- tetragonal intermetallic YCo<sub>4</sub>Al<sub>8</sub> (No. 139): DFT (LDA) theoretical electronic band gap 0.00 eV
- triclinic Si<sub>3</sub>GeN<sub>4</sub>SeO (No. 1), +1.5% biaxial strain in the (100) plane: PBE0@PBE theoretical electronic band gap 5.61 eV
- tetragonal cesium zinc chloride (Cs<sub>3</sub>ZnCl<sub>5</sub>) (No. 140), +0.5% uniaxial strain along [100]: DFT-PBEsol theoretical electronic band gap 4.37 eV
- As<sub>2</sub>S<sub>3</sub>, nanosheet: HSE06@PBE theoretical electronic band gap 1.70 eV